Simulation summary

Mo3Nb2 (100) (C2/m), 13.0 Å thin film / DFT (LDA) / WF 4.3 eV
BST 50/50 (Fm-3m) / MACE-MPA-0 (machine-learned potential) / cell volume per atom 13 Å3/atom
Pb2Au4As2PSb (Cm) / TPSS (remark: doubtful: it includes the strain energy of another functional's geometry) / energy of mixing ΔE_mix (reference states: Au4Pb2P3Sb and Au4Pb2As3Sb, both in space group Cm) 5.259 meV per atom
AlInAsP (11-20) (P3m1), 8.2 Å thin film / DFT-PBEsol (remark: doubtful: it includes the strain energy of another functional's geometry) / surface energy 0.7 J m-2
ilmenite-type magnesium metastannate (11-20), 5.2 Å thin film / DFT (LDA) / average nearest-neighbour interatomic distance 1.987 Å / z_max − z_min of the slab's atomic positions 4.334 Å / shortest nearest-neighbor distance 1.964 Å
Zn3MgO4 (P3m1), yttrium substitutional on magnesium, 1 out of 4 / DFT (LDA) / energy of substitution -0.4 eV
NiCoSi4 (R-3m) / rSCAN / DOS within ~0.4 eV of EF 0.171 states/eV per atom
Ti2CdMgO6 (R3) / DFT-r2SCAN / cell volume per atom 11 Å3/atom
BiRh4ZrLi2 (R-3m), neutral lithium-on-zirconium antisite defect, 32 atoms/cell / DFT-PBEsol / DOS within ~0.4 eV of EF 0.408 states/eV per atom
Sn3PbO8 (010) (Cmmm), 6.9 Å thin film / PBE+D3(BJ) / IP 7.6 eV
GeSiCSn (11-20) (R3m), 11.2 Å thin film / DFT-PBE / DOS within ~0.2 eV of EF 0.168 states/eV per atom
Bi3SbSeTe5 (Cm), sheet, 3 layers / DFT (LDA) (remark: doubtful) / IP 4.9 eV